Formula	System	Functional	Remark	Result
parallel-plate capacitor of wurtzite-type Al0.67Sc0.33N(0001) with both Au(111) plates grounded	8-cation-layer monodomain film, zigzag-chain ordering of the minority cation, abrupt interfaces, face-centered cubic gold strained to match	LDA on r2SCAN+rVV10 geometries	the same calculation in r2SCAN+rVV10 missed its lab check; an electrode reconstructed; includes any change in the interface's bonding	change in the electron barrier on polarization switching (pointing away from the electrode minus toward it) 0.64 eV
a-InGaZnO4	Zn atom (with a share of the trapped electrons; neighbours O at 1.97, 2.04 and 2.05 Å; nearest metal Ga at 2.50 Å; 4.31 Å from the defect) at interstitial H (charge -1; as a hydroxyl; nearest metals Ga at 2.2 Å, Zn at 2.3 Å, Ga at 2.7 Å, Ga at 2.7 Å and In at 3.0 Å)	r2SCAN	not checked against measurements; a learned potential made the glass; metals trap two of the electrons, and in HSE06 such forms are almost never as stable as charge +1; without the cell's charged background, about 0.2 eV higher per unit of positive charge; with the core hole its sign may differ	initial-state Zn 1s binding-energy shift (relative to its element's mean in the defect-free film) 0.94 eV; initial-state Zn 1s binding-energy shift (relative to the same atom without the defect) 0.74 eV
reaction FSO3H(g) + e⁻ → SO2F(g) + OH⁺(g) + 2e⁻	parent molecule: fluorosulfonic acid	B2GP-PLYP-D3(BJ)//ωB97X-D3(BJ)	not checked against measurements	thermochemical threshold energy at 0 K 16.72 eV
orthorhombic antipolar ZrO2 (space group No. 61, Pbca) containing scandium on 12.5% and tantalum on 12.5% of its cation sites	zero external stress, random alloy modelled by one Zr24Sc4Ta4O64 SQS	r2SCAN+rVV10	-	mean Bader charge of Sc 2.13 e; mean Bader charge of Zr 2.69 e; mean Bader charge of Ta 3.04 e; mean Bader charge of O -1.33 e
bare Ru(0001) surface	surface Ru atom (bonded to 9 Ru, and to S of the adsorbate; level with the adsorbate-free surface's top heavy atom; one of 2 alike) beside intact adsorbed BuSH, areal coverage of 0.99 per square nanometer	RPBE ΔSCF on r2SCAN+rVV10 geometries	its lab check passed, but had no case like this; at best metastable, as a reacted form is lower	core-level Ru 3d5/2 binding energy (from the Fermi level, calibrated to one measured line) 279.76 eV; core-level Ru 3d5/2 binding-energy shift (relative to the substrate's own line) -0.24 eV
gas-phase dissociative electron attachment e⁻ + Mg(OH)(OEt) → Mg(OEt)⁻ + OH	-	PBE0-D3(BJ)//ωB97X-D3(BJ)	not checked against measurements	thermochemical threshold energy at 0 K 3.19 eV
aqueous-phase acidic Si–F hydrolysis with H3O⁺ in a SiH2(SiH3)–F cluster representing silicon after halogen etching	3 additional explicit H₂O, etchant at 1 mol L⁻¹, associative reaction path	r2SCAN-D4/SMD//B3LYP-D4	this method missed its lab check; the change with temperature is unreliable; probably too high, as the hydronium must stay beside the bond	log10 of the Eyring rate per bond in s⁻¹ (80 °C, 1 mol/L of etchant) 1.0; log10 of the Eyring rate per bond in s⁻¹ (160 °C, 1 mol/L of etchant) 1.7
clean TiN (100) facet	reaction [C4H9S]* + WCl5 → Cl* + [C4H9S]WCl4 at a full inhibitor layer of butanethiol (bound by BuSH → C4H9S* + ½ H2; 5.6 per nm²), less one molecule per cell,, 1.78 nm² periodic slab, gas held at 10 Pa	transition-state theory on rev-vdW-DF2//r2SCAN+rVV10	not checked against measurements; from a constrained structure, not a true saddle; the reference layer relaxed to a lower form; the top may be a constrained point on the way into the layer; with estimated vibrations	log10 of the reaction probability per collision (400 °C) -9.4